DFT results

compound & space group & system & theory & remark & result \\
\hline
β-Ga$_2$O$_3$ & No. 12 & F interstitial (F$_\text{i}$), direction-averaged, defect charge -1, carrier-phonon scattering not included & HSE06 (partly with r2SCAN force constants) + T-matrix and Boltzmann transport & the same calculation in r2SCAN missed its lab check on dopants that give free carriers; the defect's scattering is probably a little low & defect concentration giving Δκ$_L$/κ$_L$,0 = −10% at room temperature 8e+19 cm^-3 \\
an O vacancy with added N near the interface of monoclinic HfO2(001) on amorphous SiO2 & - & 0.2 Å into the monoclinic HfO2 from interface 1 & DFT-r2SCAN & one site in one model; a metastable level in HSE06; the same calculation in HSE06 missed its lab check & (0/-1) charge transition level above the VBM of monoclinic HfO$_2$ 1.44 eV \\
solid In2(C4H10N2O2)(iPr)4 (C4H10N2O2 has SMILES CN([O-])CCN(C)[O-]) & - & hypothetical molecular crystal, P$\bar{1}$, primitive cell containing 2 f.u., structure prototype: the Ga analog & r2SCAN+rVV10//rev-vdW-DF2 & the same calculation in rev-vdW-DF2 missed its lab check on differences between like compounds; the real compound may be bridged, and far less volatile & vibrationless sublimation energy Δ$_{sub}$E at 0 K 138.3 kJ mol⁻¹; enthalpy of sublimation at 298 K, estimated as the static sublimation energy minus 2RT 133.4 kJ mol⁻¹ \\
insertion channel of the gas-phase SiCl$_2$ + MoOCl$_4$ reaction leading to MoO(SiCl$_3$)Cl$_3$ & - & - & collision theory for hard spheres 5 Å across & not checked against measurements; no saddle was found, and the real rate may be far lower; may be far slower at low pressure; a second search found a slower path, over a saddle & upper limit to log₁₀ k at 100 °C (high-pressure limit, k in cm³ molecule⁻¹ s⁻¹) -9.6; upper limit to log₁₀ k at 200 °C (high-pressure limit, k in cm³ molecule⁻¹ s⁻¹) -9.5; upper limit to log₁₀ k at 300 °C (high-pressure limit, k in cm³ molecule⁻¹ s⁻¹) -9.5; upper limit to log₁₀ k at 400 °C (high-pressure limit, k in cm³ molecule⁻¹ s⁻¹) -9.5 \\
the reaction HCOOH* → HCOO* + H* on Mo(110) precovered with 2.7 CH2CHCH2 per nm² & - & 1.12 nm² cell & r2SCAN+rVV10//rev-vdW-DF2 & not checked against measurements & ΔE of reaction with adsorbates at infinite separation -1.65 eV \\
a-SiCN:H with 39 at.% H (modeled as Si$_{36}$N$_{22}$C$_{28}$H$_{54}$) & - & one H2O molecule, bottleneck of one supercell, Si13C10N3 ring, centered 1.92 Å from the nearest atom of the pristine host, shortest guest–host distance 1.95 Å for H···H & transition-state theory on r2SCAN+rVV10 & not checked against measurements; the glass is a bond-switching model; for the intact gas, which may also react with the glass; uncertain by an order of magnitude or more; a real film may be far more permeable & decadic logarithm of the gas permeability coefficient in mol·m⁻¹·s⁻¹·Pa⁻¹ for that cell at infinite dilution and 200 °C -16.9; decadic logarithm of the gas permeability coefficient in mol·m⁻¹·s⁻¹·Pa⁻¹ for that cell at infinite dilution and 400 °C -16.1 \\
ZrO$_2$ & No. 137 & substitutional Cr impurity at the Zr site (CrZr), growth conditions chosen to minimise the dopant's formation energy, chemical potentials of -4.49 eV (Cr) and -8.96 eV (Zr) referenced to the elements & r2SCAN with HSE06 band edges & not checked against measurements & formation energy E$_f$ of the defect with charge +2 for a Fermi level at the top of the valence band -2.44 eV; formation energy E$_f$ of the defect with charge +1 for a Fermi level at the top of the valence band -0.64 eV; formation energy E$_f$ of the defect with charge 0 for a Fermi level at the top of the valence band 1.30 eV; formation energy E$_f$ of the defect with charge -1 for a Fermi level at the top of the valence band 3.97 eV; formation energy E$_f$ of the defect with charge -2 for a Fermi level at the top of the valence band 8.61 eV; formation energy E$_f$ of the defect with charge -3 for a Fermi level at the top of the valence band 14.64 eV \\
rutile NbO2 & P42/mnm & r2SCAN structure & DFT-r2SCAN & the lattice has imaginary phonons at 295 K in one or more functionals & specific Sharvin conductance, (001) plane 0.927 ×10¹⁵ S/m²; specific Sharvin conductance, (100) plane 0.450 ×10¹⁵ S/m²; specific Sharvin conductance, (110) plane 0.428 ×10¹⁵ S/m²; specific Sharvin conductance, (101) plane 0.859 ×10¹⁵ S/m²; specific Sharvin conductance, (111) plane 0.808 ×10¹⁵ S/m² \\
amorphous Ta$_2$O$_5$ with 4.7 OH/nm² & - & reaction O-H* + Hf(NMe2)4 → O-Hf(NMe2)3* + HNMe2 (Hf(NMe2)4 = tetrakis(dimethylamido)hafnium) at a full inhibitor layer of bis(dimethylamino)dimethylsilane (bound by SiMe2(NMe2)2 + H* → SiC4H12N* + C2H7N; 3.1 per nm²), less one molecule per cell,, 1.27 nm² surface unit cell & optB88-vdW//r2SCAN+rVV10 & not checked against measurements; from a constrained structure, not a true saddle; one patch of a glass that a learned potential made; the slab has a lower form & apparent barrier (transition state vs. separated reactants) -0.89 eV; activation barrier from the adsorbed state 0.22 eV \\
the reaction CH2CHCH2* → CH2CHCH* + H* on Al/Ni-terminated NiAl(110) & - & - & rev-vdW-DF2 & - & C-H separation at the saddle point for the dissociating bond 1.79 Å; magnitude of the TS imaginary frequency with the slab atoms held fixed 688 1/cm; q$_{Bader}$(ads) at the TS -1.25 e; zero-point energy correction to the forward activation energy -0.17 eV \\
oxidative attack of CH3C(O)OOH on the Ge–H bond of the SiGe model cluster Ge(SiH$_3$)$_2$F-H in aqueous solution & - & stepwise oxidation mechanism, 3 additional explicit waters, etchant concentration 1 mol/L & ωB97M-V/SMD//B3LYP-D4 & this method missed its lab check; the change with temperature is unreliable; B3LYP-D4 and ωB97M-V disagree, so the saddle may be misplaced; probably too high, as this functional overestimates saddles with a long O-O bond; ωB97M-V's barriers for Ge and SiGe are far above those from measured etch rates & Gibbs energy of activation at 80 °C taken as the largest increase from the reactants or any preceding minimum 135.0 kJ mol⁻¹; log₁₀(k$_{TST}$/s⁻¹) per bond (80 °C, [etchant] = 1 M) -7.1 \\
elementary step hfac* + HCOOH* → H(hfac)* + HCOO* over Rh(111) & - & Hhfac: hexafluoroacetylacetone (enol), hfac: hexafluoroacetylacetonate & optB88-vdW//rev-vdW-DF2 & not checked against measurements & ΔE of reaction with adsorbates at infinite separation -0.56 eV \\
H2O impurity (one molecule, intact or as two OH) in underdense amorphous InGaZnO$_4$ (5.24 g/cm³) & - & at a site beside a void where it rests at charge 0 as two hydroxyls, with O bonded to In at 2.06 Å, In at 2.09 Å, and O bonded to Zn at 2.02 Å, In at 2.33 Å, In at 2.38 Å, Fermi level at the conduction band minimum, against water vapour & DFT-r2SCAN & a learned potential made the glass; not checked against measurements, and a related check on crystals missed; without dispersion; one site in one model & defect formation energy, q = 0 -0.97 eV \\
gaseous (benzene)(1,3-cyclohexadiene)ruthenium (Ru(C6H6)(chd)) & - & Ru atom (bonded to 10 C), isolated molecule & r2SCAN+rVV10 & - & d$_{min}$(Ru–C) 2.13 Å; length of the longest ruthenium–carbon bond 2.24 Å \\
wet chemical oxidation of the Ge-Si bond in SiGe (cluster model GeH(SiH$_3$)(OH)-SiH$_3$) by aqueous H$_2$O$_2$ & - & stepwise oxidation mechanism, 3 additional explicit waters, etchant concentration 1 mol/L & ωB97M-V/C-PCM//B3LYP-D4 & this method missed its lab check; ωB97M-V's barriers for Ge and SiGe are far above those from measured etch rates & Gibbs energy of activation at 25 °C taken as the largest increase from the reactants or any preceding minimum 84.7 kJ mol⁻¹; log₁₀(k$_{TST}$/s⁻¹) per bond (25 °C, [etchant] = 1 M) -2.0 \\
non-crystalline In–Ga–Zn oxide with [In]:[Ga]:[Zn] = 2:2:1 & - & O atom (bonded to 1 In, 1 Ga and 1 Zn; 3.13 Å from the defect) at interstitial H (charge -1; as H on metal; nearest metals Ga at 1.6 Å, In at 2.5 Å, Zn at 3.3 Å, Zn at 3.3 Å and In at 3.3 Å) & DFT-r2SCAN & not checked against measurements; a learned potential made the glass; usually not the lowest form at this charge; without the cell's charged background, about 0.2 eV higher per unit of positive charge; with the core hole its sign may differ & O 1s binding energy shift without final-state effects, relative to the O average in the defect-free film -0.80 eV; O 1s binding energy shift in the initial-state approximation, relative to the same atom without the defect 0.00 eV \\